Calculated properties

interstitially incorporated W in amorphous LaAlO<sub>3</sub>, total charge 0, sample mean over the set of cells / r²SCAN (remark: not checked against measurements; a learned potential made the glass) / barrier to migrate 10 Å from its lowest site 2.79 eV
excess Ni atom in borophosphosilicate glass with B/Si = 3/14 and P/Si = 2/14, total charge 0, sample mean over the set of cells / DD-PBE0 on r²SCAN geometries (remark: not checked against measurements; the glass is a bond-switching model; an electronic state is unsure) / barrier to migrate 10 Å from its lowest site 2.18 eV
interstitially incorporated Ti in amorphous Si<sub>4</sub>O<sub>5</sub>N<sub>2</sub>, total charge 0, sample mean over the set of cells / r²SCAN+rVV10 on r²SCAN geometries (remark: not checked against measurements; a learned potential made the glass; an electronic state is unsure) / barrier to migrate 10 Å from its lowest site 2.98 eV
an extra Mo atom in amorphous SiO2 of low density, charge 0, mean over cells / DD-PBE0 on r²SCAN geometries (remark: not checked against measurements; the glass is a bond-switching model; an electronic state is unsure) / barrier to migrate 10 Å from its lowest site 2.23 eV